1. reaction MoF₆* + H* → MoF₅* + HF* on Mo(110) precovered with 5.3 H per nm², 1.12 nm² cell: harmonic transition-state theory on rev-vdW-DF2 (remark: this method missed its lab check on clean surfaces' barriers; only an estimate, as no saddle converged; may be too fast, as any rise to the separated fragments isn't counted; further bonds break past the saddle) log10 of the forward rate constant in s⁻¹ (200 °C, per site at unit coverages) 3.4, log10 of the forward rate constant in s⁻¹ (300 °C, per site at unit coverages) 5.1, log10 of the forward rate constant in s⁻¹ (400 °C, per site at unit coverages) 6.3
2. the reaction Ru(PhEt)(chd)* + O* → Ru(cyclo[CH2CHCHCHCHCH])(PhEt)* + OH* on Ru(0001) precovered with 7.5 O per nm², 1.59 nm² cell, PhEt: ethylbenzene, chd: 1,3-cyclohexadiene: harmonic transition-state theory on optB88-vdW//rev-vdW-DF2 (remark: the same calculation in rev-vdW-DF2 missed its lab check on clean surfaces' barriers; may be too fast, as any rise to the separated fragments isn't counted) log10 of the forward rate constant in s⁻¹ (200 °C, per site at unit coverages) 5.8, log10 of the forward rate constant in s⁻¹ (300 °C, per site at unit coverages) 7.1, log10 of the forward rate constant in s⁻¹ (400 °C, per site at unit coverages) 8.0